DFT results

[HSE03] TiGe (space group F-43m): calculated band gap = 0.65 eV
[AM05] ordered Cd0.5Zn0.25Hg0.25S0.5Se0.5 (space group R3m, no. 160), 1 + 1 superlattice: calculated band gap = 0.25 eV